## Ti₄In₃ intermetallic (space group P6/mmm, #191)
optB88-vdW results
DOS near EF (about ±0.2 eV): 0.603 states/eV per atom

## Ru2Pt3 (space group R-3m), +2.4% biaxial strain in the (0001) plane, other dimensions held
DFT (r2SCAN) results
DOS near EF (about ±0.2 eV): 1.112 states/eV per atom
energy difference ΔE with respect to the unstrained lattice: 35.41 meV per atom
half-trace of the in-plane stress tensor (compression negative): 14.91 GPa

## Pb2Se3 (space group R-3m)
r2SCAN+rVV10 results
DOS near EF (about ±0.2 eV): 0.529 states/eV per atom

## LaGa6Si (space group P4/mmm)
BEEF-vdW results
remark: doubtful
DOS near EF (about ±0.2 eV): 0.413 states/eV per atom

## Ni₅SiAs (space group P4/mmm, #123), +0.5% uniaxial strain along [001]
hybrid DFT (HSE06) results
DOS near EF (about ±0.2 eV): 0.381 states/eV per atom
energy difference ΔE with respect to the unstrained lattice: 0.098 meV per atom
σ_uniaxial (tensile > 0): 0.581 GPa

## ScZn2 (space group P-3m1)
DFT (r2SCAN) results
DOS near EF (about ±0.2 eV): 0.518 states/eV per atom
intraband plasma frequency ωp (isotropic average): 4.572 eV
unscreened plasma energy in the basal plane: 4.198 eV
Drude plasma energy ħω_p along the c axis: 5.242 eV
(ρλ)_avg over directions: 12.48 10⁻¹⁶ Ω m²
basal-plane ρλ: 14.26 10⁻¹⁶ Ω m²

## MgRh₅ intermetallic (space group P6̄2m, #189)
hybrid DFT (HSE06) results
DOS near EF (about ±0.2 eV): 0.593 states/eV per atom

## TiNbVW (space group F-43m), -0.75% biaxial strain in the (001) plane
hybrid DFT (HSE06) results
DOS near EF (about ±0.2 eV): 1.284 states/eV per atom
Fermi-surface average of vF: 4.627 10⁵ m/s
energy difference ΔE with respect to the unstrained lattice: 1.137 meV per atom
half-trace of the in-plane stress tensor (compression negative): -1.526 GPa

## YZrIr₂Al intermetallic (space group I4̄m2, #119), -1.2% uniaxial strain along [001]
HSEsol+SOC results
DOS near EF (about ±0.2 eV): 0.510 states/eV per atom
energy difference ΔE with respect to the unstrained lattice: 1.434 meV per atom
σ_uniaxial (tensile > 0): -1.732 GPa

## Cu2SnGaP4 (space group I-4), on the lattice of Cu2SnSiP4
DFT-PBEsol results
DOS near EF (about ±0.2 eV): 0.460 states/eV per atom

## scandium silicide (Sc₃Si₅) (space group P6̄2m, #189)
LAK results
DOS near EF (about ±0.2 eV): 0.345 states/eV per atom

## Sc₂PtAg intermetallic (space group P4/mmm, #123)
DFT (r2SCAN) results
remark: doubtful
DOS near EF (about ±0.2 eV): 0.624 states/eV per atom

## NbVAu₂ intermetallic (space group P4/mmm, #123), +1.5% biaxial strain in the (110) plane, other dimensions held
DFT (r2SCAN) results
DOS near EF (about ±0.2 eV): 1.101 states/eV per atom
Fermi-surface average of vF: 3.454 10⁵ m/s
energy difference ΔE with respect to the unstrained lattice: 8.848 meV per atom
half-trace of the in-plane stress tensor (compression negative): 5.684 GPa

## PdAu intermetallic (space group C2/m, #12)
DFT (r2SCAN) results
DOS near EF (about ±0.2 eV): 0.713 states/eV per atom
Fermi-surface average of vF: 3.854 10⁵ m/s

## tungsten titanium carbide (WTi₄C₅) (space group P6̄m2, #187)
DFT-PBEsol results
DOS near EF (about ±0.2 eV): 0.442 states/eV per atom

## HfTiSe₂Te₂ (space group P2/m, #10), -1% uniaxial strain along [010]
HSE06+D3(BJ) results
DOS near EF (about ±0.2 eV): 0.160 states/eV per atom
energy difference ΔE with respect to the unstrained lattice: 0.894 meV per atom
σ_uniaxial (tensile > 0): -1.000 GPa

## CaCu₂SiAs (space group I4mm, #107)
r2SCAN+rVV10 results
DOS near EF (about ±0.2 eV): 0.200 states/eV per atom

## CeZn₂GaAl intermetallic (space group Imm2, #44)
AM05 results
DOS near EF (about ±0.2 eV): 2.179 states/eV per atom
spin polarisation in the vicinity of the Fermi level: 78.53 %
maximum local spin moment: 0.595 μ_B

## ZrAu2In (space group Pmmm)
DFT (r2SCAN) results
DOS near EF (about ±0.2 eV): 0.546 states/eV per atom
intraband plasma frequency ωp (isotropic average): 6.016 eV
(ρλ)_avg over directions: 10.29 10⁻¹⁶ Ω m²

## SrMgAg₂ intermetallic (space group R3̄m, #166)
r2SCAN+SOC results
DOS near EF (about ±0.2 eV): 0.455 states/eV per atom
Fermi-surface average of vF: 7.693 10⁵ m/s

## Ti₅In intermetallic (space group P6̄2m, #189), +1% biaxial strain in the (0001) plane
hybrid DFT (HSE06) results
DOS near EF (about ±0.2 eV): 0.565 states/eV per atom
energy difference ΔE with respect to the unstrained lattice: 2.817 meV per atom
half-trace of the in-plane stress tensor (compression negative): 2.514 GPa

## AuGeAs2 (space group C2/m), +3% biaxial strain in the (100) plane
DFT-PBEsol results
DOS near EF (about ±0.2 eV): 0.308 states/eV per atom
Fermi-surface average of vF: 9.072 10⁵ m/s
energy difference ΔE with respect to the unstrained lattice: 18.09 meV per atom
half-trace of the in-plane stress tensor (compression negative): 4.620 GPa

## Ag₂Zn₃ intermetallic (space group R3̄m, #166)
DFT (r2SCAN) results
DOS near EF (about ±0.2 eV): 0.215 states/eV per atom

## LaPt₄Zn intermetallic (space group F4̄3m, #216)
optB88-vdW results
DOS near EF (about ±0.2 eV): 0.362 states/eV per atom